Calculated properties

TiPt6Pd (P4/mmm) by EAM (force field) => shear modulus (Hill average) 56.11 GPa, Young's modulus (Hill average) 156.7 GPa, elastic constant C11 338.0 GPa, elastic constant C12 194.0 GPa, elastic constant C13 227.0 GPa, elastic constant C33 301.8 GPa
Ba2Nb2O7 (C2/m) by BEEF-vdW => shear modulus (Hill average) 16.44 GPa, Young's modulus (Hill average) 44.20 GPa, Poisson's ratio (Hill average) 0.344, longitudinal speed of sound in a polycrystal 4.113 km/s, transverse speed of sound in a polycrystal 2.006 km/s
TiSn2Te6 (P-31m) by HSE06+D3(BJ) => shear modulus (Hill average) 10.43 GPa, Young's modulus (Hill average) 29.04 GPa, elastic constant C11 77.30 GPa, elastic constant C12 39.00 GPa, elastic constant C13 33.17 GPa, elastic constant C33 49.81 GPa
Hf2Nb2N3 (Imm2) by MACE-MPA-0 (machine-learned potential) => shear modulus (Hill average) 112.6 GPa, Young's modulus (Hill average) 295.4 GPa, Poisson's ratio (Hill average) 0.312, longitudinal speed of sound in a polycrystal 6.132 km/s, transverse speed of sound in a polycrystal 3.205 km/s, elastic Debye temperature 458.1 K
TaTiMo2 (C2/m) by EAM (force field) => shear modulus (Hill average) 85.55 GPa, Young's modulus (Hill average) 224.5 GPa, Poisson's ratio (Hill average) 0.312, longitudinal speed of sound in a polycrystal 5.445 km/s, transverse speed of sound in a polycrystal 2.846 km/s, elastic Debye temperature 372.1 K
AlInWO6 (P312) by LDA => shear modulus (Hill average) 134.0 GPa, Young's modulus (Hill average) 340.0 GPa, highest zone-centre vibration of the computed cell 851.9 cm⁻¹, energy of mixing from Al2WO6 and In2WO6 in the P-31m structure 32.15 meV/atom, Poisson's ratio (Hill average) 0.269, longitudinal speed of sound in a polycrystal 7.500 km/s
InAl2P2Sb (P3m1) by PET-OMAD-S (machine-learned potential) => shear modulus (Hill average) 27.01 GPa, Young's modulus (Hill average) 71.06 GPa, elastic constant C11 98.26 GPa, elastic constant C12 47.72 GPa, elastic constant C13 39.09 GPa, elastic constant C33 131.7 GPa
Mn2GaSi (P4/mmm) by PET-OMat-S (machine-learned potential) => shear modulus (Hill average) 46.90 GPa, Young's modulus (Hill average) 127.1 GPa, elastic constant C11 313.4 GPa, elastic constant C12 96.30 GPa, elastic constant C13 100.2 GPa, elastic constant C33 161.4 GPa
CaMgAgLa (F-43m) by PET-OMat-S (machine-learned potential) => shear modulus (Hill average) 15.58 GPa, Young's modulus (Hill average) 40.70 GPa, elastic constant C11 47.06 GPa, elastic constant C12 28.93 GPa, elastic constant C44 22.39 GPa, Poisson's ratio (Hill average) 0.306
VTa4 (R-3m) by PET-OMAD-S (machine-learned potential) => shear modulus (Hill average) 28.55 GPa, Young's modulus (Hill average) 81.21 GPa, elastic constant C11 209.4 GPa, elastic constant C12 156.4 GPa, elastic constant C13 154.8 GPa, elastic constant C33 210.8 GPa
CaAg2Zn2 (I4/mmm) by SevenNet-l3i5 (machine-learned potential) => shear modulus (Hill average) 10.28 GPa, Young's modulus (Hill average) 29.19 GPa, elastic constant C11 62.73 GPa, elastic constant C12 58.73 GPa, elastic constant C13 56.59 GPa, elastic constant C33 87.37 GPa
Ti2ZrN3 (I4/mmm) by PET-OMAD-S (machine-learned potential) => shear modulus (Hill average) 146.0 GPa, Young's modulus (Hill average) 366.4 GPa, elastic constant C11 447.2 GPa, elastic constant C12 216.9 GPa, elastic constant C13 102.1 GPa, elastic constant C33 504.9 GPa
Rh5Al3 (Cmmm) by PET-OMat-S (machine-learned potential) => shear modulus (Hill average) 78.96 GPa, Young's modulus (Hill average) 208.9 GPa, Poisson's ratio (Hill average) 0.323, longitudinal speed of sound in a polycrystal 5.816 km/s, transverse speed of sound in a polycrystal 2.974 km/s, elastic Debye temperature 413.1 K
CoIr5Ni3 (P31m) by PET-OMat-S (machine-learned potential) => shear modulus (Hill average) 140.0 GPa, Young's modulus (Hill average) 354.5 GPa, highest zone-centre vibration of the computed cell 250.5 cm⁻¹, energy of mixing from Ir2Ni and Co2Ni in the P-3m1 structure 13.19 meV/atom, Poisson's ratio (Hill average) 0.266, longitudinal speed of sound in a polycrystal 5.100 km/s
Ba3Sr2CaF6 (C2/m) by SevenNet-l3i5 (machine-learned potential) (remark: doubtful: it relaxed to a cell whose proportions differ from the given one's by over 8%) => shear modulus (Hill average) 9.92 GPa, Young's modulus (Hill average) 27.66 GPa, highest zone-centre vibration of the computed cell 223.3 cm⁻¹, Poisson's ratio (Hill average) 0.394, longitudinal speed of sound in a polycrystal 4.019 km/s, transverse speed of sound in a polycrystal 1.682 km/s
KN3 (R-3m) by PET-OMAD-S (machine-learned potential) => shear modulus (Hill average) 3.77 GPa, Young's modulus (Hill average) 10.50 GPa, elastic constant C11 21.94 GPa, elastic constant C12 7.69 GPa, elastic constant C13 15.41 GPa, elastic constant C33 44.25 GPa
HfPdZn2 (P4/mmm) by SevenNet-0 (machine-learned potential) => shear modulus (Hill average) 42.02 GPa, Young's modulus (Hill average) 114.9 GPa, elastic constant C11 188.2 GPa, elastic constant C12 141.0 GPa, elastic constant C13 114.4 GPa, elastic constant C33 187.3 GPa
K3F2Cl (P-3m1) by PET-MAD-S 1.6 (machine-learned potential) => shear modulus (Hill average) 13.76 GPa, Young's modulus (Hill average) 35.40 GPa, elastic constant C11 44.53 GPa, elastic constant C12 16.57 GPa, elastic constant C13 22.31 GPa, elastic constant C33 37.31 GPa
SrCaZn2Cl8 (I-4) by PBEsol => shear modulus (Hill average) 14.97 GPa, Young's modulus (Hill average) 39.85 GPa, highest zone-centre vibration of the computed cell 289.2 cm⁻¹, energy of mixing from SrZnCl4 and CaZnCl4 in the I41/a structure 2.724 meV/atom, Poisson's ratio (Hill average) 0.331, longitudinal speed of sound in a polycrystal 4.324 km/s
Ga2AlAsSeS2 (Cm) by PBEsol => shear modulus (Hill average) 25.29 GPa, Young's modulus (Hill average) 63.45 GPa, highest zone-centre vibration of the computed cell 428.2 cm⁻¹, energy of mixing from Ga2AlAsSe3 and Ga2AlAsS3 in the Cm structure 10.09 meV/atom, Poisson's ratio (Hill average) 0.254, longitudinal speed of sound in a polycrystal 4.361 km/s
CdHg3S3Te (Pmn21) by PBEsol => shear modulus (Hill average) 14.67 GPa, Young's modulus (Hill average) 40.37 GPa, highest zone-centre vibration of the computed cell 274.9 cm⁻¹, energy of mixing from Hg4S3Te and Cd4S3Te in the Pmn21 structure 2.758 meV/atom, Poisson's ratio (Hill average) 0.376, longitudinal speed of sound in a polycrystal 3.212 km/s
Ca3ZnO4 (Cmmm) by rigid-ion Morse (force field) => shear modulus (Hill average) 62.95 GPa, Young's modulus (Hill average) 161.9 GPa, Poisson's ratio (Hill average) 0.286, longitudinal speed of sound in a polycrystal 7.141 km/s, transverse speed of sound in a polycrystal 3.909 km/s, elastic Debye temperature 558.0 K
FeWF6 (Fm-3m) by PET-OMat-S (machine-learned potential) => shear modulus (Hill average) 21.26 GPa, Young's modulus (Hill average) 58.17 GPa, elastic constant C11 143.9 GPa, elastic constant C12 38.34 GPa, elastic constant C44 10.32 GPa, Poisson's ratio (Hill average) 0.368
Sc4Bi2AsTe (Cmmm) by PET-MAD-S 1.6 (machine-learned potential) => shear modulus (Hill average) 38.68 GPa, Young's modulus (Hill average) 96.70 GPa, highest zone-centre vibration of the computed cell 235.5 cm⁻¹, energy of mixing from Sc4Bi3Te and Sc4As3Te in the Cmmm structure 9.415 meV/atom, Poisson's ratio (Hill average) 0.250, longitudinal speed of sound in a polycrystal 4.196 km/s